* Cr2AlC MAX phase (space group P63/mmc), dilute Ti solute: r2SCAN (remark: it replaces Cr; with a chemical potential of -0.06 eV for the replaced atom) heat of solution with respect to the pure elemental solute -1.07 eV
* La2Ni2In (space group P4/mbm), (100) surface, ending in La over Ni: r2SCAN mean of the two principal surface stresses (tension positive) 1.1 N/m
* pre-perovskite PbTiO3 (space group I4/m), substitutional F on the O site (F_O), 8h site at (0.26, 0.55, 0): r²SCAN with HSE06 band edges (remark: further charges may be stable) E(+/0) - E_VBM 2.93 eV, donor ionization energy (+/0) 0.58 eV
* Sc3InN0.5C0.5 (space group Pm-3m), random substitutional alloy: r2SCAN alloy formation energy relative to the end members -6.2 meV per atom, enthalpic interaction parameter -0.124 eV per shared site, mass per unit volume 4.79 g cm⁻³, volume expansion relative to Vegard's rule 0.0 %